Within r²SCAN+D3(BJ), Na1 Rb1 S2 Zn1 in C2/c, No. 15 is found to have a mh* (harmonic average over directions) of 0.993 m₀. Within PBEsol+U, MgZn2SeTe2 in P3m1 is found to have a mh* (harmonic average over directions) of 0.282 m₀.